Simulation summary

Formula, Symmetry, System, Theory, Remark, A_iso(⁶⁹Ga) [MHz], Axial hyperfine coupling constant b of ⁶⁹Ga (with A∥ = a + 2b) [MHz]
beta-Ga2O3, C2/m, "Mg on Ga's site next to Mg on Ga's site, charge 0, spin 1, on the Ga site with 4 O at a mean 1.84 Å and the Ga site with 6 O at a mean 2.00 Å, about C1 symmetry, nucleus: Ga with 4 O at 1.81 to 1.90 Å, 4.82 Å from the atom with the most spin", HSE06 hybrid DFT, the isotropic part lacks core polarization, -32.7, 0.43
α-GaN, -, "complex of an As substitutional on N and a Mn substitutional on Ga (As_N–Mn_Ga), charge -1, spin 5/2, about C3v symmetry, nucleus: Ga with 3 N at 1.94 to 1.95 Å and 1 As at 2.25 Å, 3.84 Å from the atom with the most spin, mean of 3 alike", PBEsol on HSE06 geometries, the isotropic part lacks core polarization, 14.8, 0.96
zinc-blende GaP, F-43m, "O on P's site next to Si on Ga's site, charge +1, spin 1/2, about Cs symmetry, nucleus: Ga with 4 P at 2.36 to 2.38 Å, 3.8 Å from the atom with the most spin, mean of 2 alike", r²SCAN on HSE06 geometries, this charge is never the stable one; the isotropic part lacks core polarization; in a test radical the isotropic part was over 25% off the all-electron value, 50.0, 3.10
ZB GaAs, -, "complex of antisite Ga on the As sublattice and antisite Ga on the As sublattice (Ga_As–Ga_As), charge +1, spin 1/2, about Cs symmetry, nucleus: Ga with 2 As at 2.42 Å and 2 Ga at 2.43 to 2.63 Å, 2.63 Å from the atom with the most spin", PBEsol on HSE06 geometries, the ground state is unsure; the isotropic part lacks core polarization, -25.7, -1.07